formula; symmetry; system; method; remark; substitution energy [eV]
δ-AuSn; P63/mmc; Li substituting for Au, 1 in 16; r²SCAN; -; -0.47
tetragonal Ga2In2BAs5; I-4m2, no. 119; silicon atom occupying a boron lattice site (SiB), 1 of 5 replaced; GAM; doubtful: it includes the strain energy of another functional's geometry; -2.00
K2NaInBr4; P2/m; Pb substituting for In, 1 in 4; LDA; doubtful: it includes the strain energy of another functional's geometry; 1.40
tetragonal InRu3Y4; P4/mmm, no. 123; germanium atom occupying an indium lattice site (GeIn), 1 of 4 replaced; GGA-PBEsol; -; -0.58
hexagonal Ga2CuAuO4; P-6m2, no. 187; silver atom occupying a copper lattice site (AgCu), 1 of 4 replaced; GGA-PBEsol; -; 0.51
Hf3Zr3FeBi2; P31m; Sc substituting for Zr, 1 in 9; r²SCAN+SOC; doubtful: it includes the strain energy of another functional's geometry; -0.38
lithium niobate-type ZnGeO3; -; tin atom occupying a germanium lattice site (SnGe), 1 of 8 replaced; SevenNet-l3i5 (machine-learned potential); -; 0.00
chalcopyrite InAgSe2; -; titanium atom occupying an indium lattice site (TiIn), 1 of 8 replaced; TM; doubtful: it includes the strain energy of another functional's geometry; -0.64
rock-salt GaN; -; tantalum atom occupying a gallium lattice site (TaGa), 1 of 27 replaced; LDA; doubtful: it includes the strain energy of another functional's geometry; -0.93
zinc-blende MgSe; F-43m; Ge substituting for Mg, 1 in 27; r²SCAN; -; 3.44
SrPd2Bi2; P-1; Ge substituting for Bi (5-fold site), 1 in 12; PET-OMAD-S (machine-learned potential); -; -0.36
Mo3Pd2N; P4132; C substituting for N, 1 in 4; r²SCAN+D3(BJ); -; 1.07